DFT results

compound; space group; theory; B_0 [GPa]
Nb3BiLi12O16; R3m; DFT (r2SCAN); 99